Calculated properties

- CdHg3Te4 [Amm2]: SCAN+rVV10 formation energy referenced to the P42/mnm phases of CdTe and HgTe 4.649 meV atom⁻¹